First-principles data

With LAK on r2SCAN geometries, we obtain for a Zn atom (bonded to 4 O; 2.46 Å from the defect) at interstitial H (charge -1; as a hydroxyl; nearest metals Zn at 2.5 Å, Zn at 2.5 Å, Zn at 2.8 Å, Zn at 2.9 Å and Ga at 3.0 Å) in amorphous Ga-Zn-O with Ga:Zn = 1:5 (remark: such values missed their lab check; a learned potential made the glass; metals trap two of the electrons, and in HSE06 such forms are almost never as stable as charge +1; includes a lasting rearrangement of the glass) a zinc-67 quadrupolar coupling C_Q of -20.5 MHz.
Calculations on a Zn atom (bonded to 4 O; 2.25 Å from the defect) at interstitial H (charge +1; as a hydroxyl; nearest metals Zn at 2.2 Å, In at 2.4 Å, In at 2.6 Å, Ga at 2.6 Å and In at 2.9 Å) in amorphous In-Ga-Zn oxide (In:Ga:Zn = 3:1:1) with DFT (r2SCAN) (remark: such values missed their lab check; a learned potential made the glass) yield a zinc-67 quadrupolar coupling C_Q of 21.4 MHz and a η_Q of 0.73.
Calculations on a Zn atom (bonded to 4 O; 3.44 Å from the defect) at an O vacancy holding one H (charge +1; as H on metal; the missing O was bonded to 1 In and 3 Zn; nearest metals Zn at 2.1 Å, Zn at 2.2 Å, Zn at 2.4 Å, In at 2.4 Å and Zn at 3.1 Å) in amorphous In-Zn-O with In:Zn = 1:5 with HSE06 on r2SCAN geometries (remark: such values missed their lab check; a learned potential made the glass) yield a zinc-67 quadrupolar coupling C_Q of 29.9 MHz.
Calculations on a Zn atom (bonded to 3 O; to 4 O without the defect; 1.78 Å from the defect) at an O vacancy (charge 0; the missing O was bonded to 1 Ga and 3 Zn; nearest metals Ga at 1.6 Å, Zn at 1.7 Å, Zn at 1.8 Å, Zn at 2.7 Å and Zn at 3.0 Å) in amorphous In-Ga-Zn oxide (In:Ga:Zn = 1:3:6) with DFT (r2SCAN) (remark: such values missed their lab check; a learned potential made the glass) yield a zinc-67 quadrupolar coupling C_Q of -20.4 MHz and a η_Q of 0.52.
With LAK on r2SCAN geometries, we obtain for a Zn atom (bonded to 4 O at 1.93 to 2.02 Å) (the lower in coupling of 2 such) in amorphous In-Ga-Zn oxide (In:Ga:Zn = 3:2:1) (defect-free, quenched sample 7) (remark: such values missed their lab check; a learned potential made the glass) a zinc-67 quadrupolar coupling C_Q of 18.9 MHz.
Calculations on a Zn atom (bonded to 4 O at 1.92 to 2.10 Å) in amorphous In-Zn-O with In:Zn = 2:1 (non-defective cell, melt-quench realization 5) with LAK on r2SCAN geometries (remark: such values missed their lab check; a learned potential made the glass) yield a zinc-67 quadrupolar coupling C_Q of 22.8 MHz.
With DFT (r2SCAN), we obtain for a Zn atom (bonded to 4 O; 2.56 Å from the defect) at interstitial H (charge -1; as H on metal; nearest metals Ga at 1.9 Å, Ga at 2.0 Å, In at 2.0 Å, Zn at 2.6 Å and In at 3.3 Å) in amorphous oxide with a metal composition of In:Ga:Zn = 2:3:1 (remark: such values missed their lab check; a learned potential made the glass; usually not the lowest form at this charge) a zinc-67 quadrupolar coupling C_Q of 23.1 MHz and a η_Q of 0.60.
With HSE06 on r2SCAN geometries, we obtain for a Zn atom (bonded to 4 O; 3.52 Å from the defect) at an O vacancy (charge 0; the missing O was bonded to 1 In and 2 Zn; nearest metals Zn at 1.4 Å, Zn at 1.7 Å, In at 1.9 Å, Zn at 3.4 Å and Zn at 3.5 Å) in amorphous In-Zn oxide (In:Zn = 1:1) (remark: such values missed their lab check; a learned potential made the glass) a zinc-67 quadrupolar coupling C_Q of 24.7 MHz.